Calculated properties

With r2SCAN, we obtain for a ruthenium-for-indium substitution in InGaS$_3$ (P6$_1$, #169) (1 in 6) (remark: doubtful: the moment doesn't fit the electron count, so bands are partly filled on this k-mesh) a net spin moment of the cell of 0.875 μB and a largest spin moment on one atom of 0.502 μB.
With r2SCAN+SOC, we obtain for La$_5$In$_3$ (C2/c, #15) a density of states within about 0.4 eV of the Fermi level of 1.013 states/eV per atom.